Calculated properties

At the r2SCAN+SOC level, GaB3Sb4 (Pmm2) shows an average volume per atom of 20 Å3/atom.

At the LDA level, tin diiodide (P3m1) (+3.38% [0001]/[1-100] shear strain) shows a strain energy of 1.459 meV per atom and a shear stress of 0.358 GPa.

According to HSE06, InAl3P3Bi (P3m1) has a lowest optical phonon frequency at Γ (imaginary shown as negative) of 40.97 cm⁻¹.

According to AM05, AlB3N3Sb (R3m) has a N(E) within ~0.2 eV of EF of 0.143 states/eV per atom.

At the r2SCAN level, MgZr3 (P63/mmc) shows a computed VBM–CBM gap of 0.0 eV.

At the r2SCAN level, AlZn3 (R-3m) (-1.5% biaxial strain in the (0001) plane) (remark: without LO-TO splitting) shows a highest optical phonon frequency at Γ of 248 cm⁻¹.

At the PBEsol level, ordered Cs0.5RbNa1.5Bi (R-3m) shows an elastic constant C44 of 6.63 GPa, a Voigt-Reuss-Hill Poisson ratio ν_VRH of 0.274, a polycrystalline longitudinal sound velocity of 2.174 km/s, a transverse sound velocity vt of the polycrystalline aggregate of 1.212 km/s and an elastic-constant Debye temperature TD of 114.0 K.

At the PET-MAD-S 1.6 (machine-learned potential) level, In2AlNAs2 (P3m1) (remark: without LO-TO splitting) shows a highest optical phonon frequency at Γ of 520 cm⁻¹.

At the PBEsol level, BaPdCuGa (R3m) (remark: without LO-TO splitting) shows a highest optical phonon frequency at Γ of 210 cm⁻¹.

According to r2SCAN, MnBeZn2O4 (I-42m) (uniaxial strain ε = -2.4% along [110]) (remark: without LO-TO splitting) has a highest optical phonon frequency at Γ of 675 cm⁻¹.

At the BLYP level, Ti2Cu2C (R-3m) (lattice fixed to that of Ti2Au2C) shows a N(E) within ~0.2 eV of EF of 0.609 states/eV per atom.

At the r2SCAN level, WPtRu (P4/nmm) shows a density of 17.84 g cm⁻³, a mean nearest-neighbour distance of 2.664 Å, an a of 2.721 Å, a length of lattice vector c of 12.07 Å and a mean distance d_avg of the 12 nearest atoms from the Ru site of 2.713 Å.

According to PBEsol+DMFT, B19 TiPt (Pmma) (uniaxial strain ε = +3% along [001]) has a computed VBM–CBM gap of 0.0 eV.

At the HSE06 level, half-Heusler TiPtGe shows a lowest optical phonon frequency at Γ (imaginary shown as negative) of 204.1 cm⁻¹.

At the SevenNet-l3i5 (machine-learned potential) level, Ti3AlC (Pm-3m) (+1.5% uniaxial strain along [110]) (remark: without LO-TO splitting) shows a highest optical phonon frequency at Γ of 601 cm⁻¹.

According to HSE06, Y2NBi (P4/nmm) has an average volume per atom of 23 Å3/atom.

At the r2SCAN level, MnGa (Cmcm) shows a total magnetic moment per atom of 1.7 μ_B/atom.

At the rSCAN level, AlLaSn (P4/nmm) (remark: doubtful: it includes the strain energy of another functional's geometry) shows a heat of formation of -0.5 eV atom⁻¹.

According to rVV10, ordered BiSI0.75Cl0.25 (P3m1) has an elastic constant C44 of 8.35 GPa, a highest Γ-point phonon frequency of the simulation cell of 233.3 cm⁻¹, an energy of mixing ΔE_mix (reference states: BiSCl and BiSI, both in space group P3m1) of 4.695 meV per atom and a Voigt-Reuss-Hill Poisson ratio ν_VRH of 0.291.

According to HISS, Pt3Ag2Cu (P-3m1) has a computed VBM–CBM gap of 0.0 eV.

At the PET-MAD-S 1.6 (machine-learned potential) level, HfTa2W3C6 (P4/mmm) shows a heat of formation of -0.3 eV atom⁻¹.

At the rSCAN level, Li2Ba2ZrS5 (C2/m) (remark: doubtful: it includes the strain energy of another functional's geometry) shows a heat of formation of -2.0 eV atom⁻¹.

At the r2SCAN level, CsAgF6 (R-3m) (at 1.5 GPa) (remark: without LO-TO splitting) shows a highest optical phonon frequency at Γ of 638 cm⁻¹.

At the MACE-MPA-0 (machine-learned potential) level, ordered Hg0.75Zn0.25Se0.25Te0.75 (Cm) shows an average volume per atom of 34 Å3/atom.

According to PBEsol+DMFT, NbRhCo4 (F-43m) has a largest long-lived d-shell local moment in the paramagnetic state of 0.626 Bohr magnetons, a maximum instantaneous local moment of a d shell of 1.750 Bohr magnetons and an effective mass enhancement of 1.870.

At the PBEsol level, ordered ZrIn0.5Al0.5 (P4/mmm) shows an average volume per atom of 20 Å3/atom.

At the PET-MAD-S 1.6 (machine-learned potential) level, LaIrZn (P-6m2) shows a lowest optical phonon frequency at Γ (imaginary shown as negative) of 54.88 cm⁻¹.

At the r2SCAN level, Ir3Ga2Al (P4/mmm) (biaxial ε∥ = -0.75%, (001) plane) shows an average volume per atom of 14 Å3/atom.

According to PBEsol, RuIr3O8 (R-3) (remark: without LO-TO splitting) has a highest optical phonon frequency at Γ of 692 cm⁻¹.

According to r2SCAN, ScTi (P-3m1) ((2,2) superlattice) has a N(E) within ~0.4 eV of EF of 1.066 states/eV per atom, an electron spin polarization in an energy window around EF of -10.98 % and a largest local magnetic moment (spin contribution) of 0.394 Bohr magnetons.

At the PET-OMAD-S (machine-learned potential) level, Pb5SSe3Te (R3m) shows an arithmetic mean of the Voigt and Reuss shear moduli of 22.42 GPa, a Hill Young's modulus EH of 58.11 GPa, an elastic constant C11 of 76.71 GPa, an elastic constant C12 of 25.44 GPa, an elastic constant C13 of 40.32 GPa and an elastic constant C33 of 61.24 GPa.

At the r2SCAN level, Ta2V4CN2 (C2) (lattice fixed to that of Ta2Nb4CN2) shows a mean nearest-neighbour distance of 2.108 Å and a mean distance d_avg of the 3 nearest atoms from the V site of 2.156 Å.